Simulation summary

- a-Si3N4 with 4.3 NH2/nm² and 4.3 NH/nm², TaCl5 adsorbed, slab cell with a surface area of 1.16 nm²: rev-vdW-DF2//r²SCAN+rVV10 (remark: not checked against measurements; includes a surface proton's move; one patch of a glass that a learned potential made; the slab has a lower form) ΔE_ads for the molecularly adsorbed state (negative = stable) -1.79 eV
- Si2H6 adsorbed on Sc/Si-terminated ScSi(010) (axes c < a < b): detailed balance with unit sticking on optB88-vdW//rev-vdW-DF2 (remark: the same calculation in rev-vdW-DF2 missed its lab check on binding energies) lg(k_des/s⁻¹) at T = 200 °C -2.7, lg(k_des/s⁻¹) at T = 300 °C 0.8, lg(k_des/s⁻¹) at T = 400 °C 3.2
- a free-standing (111) film of 5 cation layers cut from non-polar orthorhombic (Pbcn) HfO2, indexed on a 4.9 × 5.7 × 5.2 Å cell, with 2 H2O taken up on each face per 48 Å² cell: r²SCAN+rVV10 (remark: not checked against measurements) relative change in interlayer spacing from the bulk value for cation layers 1 and 2 (layer 1 at the surface, mean of the two faces) 0.5 %, relative change in interlayer spacing from the bulk value for cation layers 2 and 3 (layer 1 at the surface, mean of the two faces) 0.1 %
- O vacancy with added N near the interface of monoclinic HfO2(001) on amorphous SiO2, at a depth of 0.2 Å in monoclinic HfO2 from interface 1: HISS (remark: one site in one model; shallow levels aren't counted; includes a wider rearrangement of the stack) most stable charge state for EF at the valence band maximum of monoclinic HfO2 3 e, lowest-formation-energy charge state for EF at the conduction band edge of m-HfO2 -1 e
- H2PO4⁻-assisted hydrolysis of the Si–N bond in Si(OH)3-NH2 (a silicon nitride cluster model) in aqueous solution, 3 additional explicit water molecules, 1 M etchant, associative mechanism: ωB97M-V/C-PCM//B3LYP-D4 (remark: this method missed its lab check; the change with temperature is unreliable; ωB97M-V's Si-N barriers are far below those from measured etch rates) log10 of the Eyring rate constant per bond (s⁻¹) at 80 °C and 1 M etchant 7.1, log10 of the Eyring rate constant per bond (s⁻¹) at 160 °C and 1 M etchant 6.3
- a 4-layer stack of H-MoTe2 in AbA BcB AbA BcB stacking, sites lettered from the bottom, anions in capitals, in an applied vertical field D/ε0, positive upward, atoms held fixed, steps are vacuum above minus below, without the applied field's own drop: HSE06 on r²SCAN+rVV10 geometries (remark: not checked against measurements) ΔV at D/ε0 = -2 V/nm -5053.1 mV, ΔV at D/ε0 = 0 V/nm -51.5 mV, ΔV at D/ε0 = 2 V/nm 4949.7 mV
- amorphous In-Ga-Zn-O (In:Ga:Zn = 4:1:1), O atom (bonded to 2 In and 2 Zn at 1.97 to 2.21 Å), no defects, quench #4: LAK on r²SCAN geometries (remark: such values missed their lab check; a learned potential made the glass) C_Q (e²qQ/h) of ¹⁷O 1.86 MHz
- GaN(10-10) surface without adsorbates, reaction Mg (adatom) + Ga (top layer) → Mg (top layer) + Ga (adatom) (an adatom's exchange into the top layer), lateral cell area of 1.32 nm²: ωB97M-V//r²SCAN+rVV10 (remark: not checked against measurements) reaction energy (negative = exothermic) -1.12 eV
- aluminum nitride (No. 186), B4 phase, fixed isotropic pressure 8 GPa, tensile axis [0001], all other stresses relaxed, hydrostatic state as the reference for stress and strain: DFT (PBEsol) (remark: not checked against measurements) ideal tensile strength (ITS, first local maximum in true stress) 51.3 GPa, engineering tensile strain at peak stress 18.8 %
- breakdown of Al(C2H5)3Br already adsorbed on Al/Sc-terminated Al3Sc(111) into Al(C2H5)2Br* and C2H5*: rev-vdW-DF2 (remark: this method puts whole depositions too far uphill) ΔEr (each adsorbed species calculated separately) -0.64 eV
- zinc-blende GeSi (F-43m), Sr on Ge's site: HSE06 hybrid DFT (remark: not converged with the cell's size) acceptor ionization energy (-1/0) 0.44 eV, (-1/0) acceptor level below the conduction band 0.66 eV
- 3R-molybdenum disulphide, B substitutional on S, lattice site of multiplicity 3 and Wyckoff letter a, bonded to 3 Mo, bond lengths averaging 2.40 Å: r²SCAN+rVV10 Q_Bader(B), q = -1 -0.33 e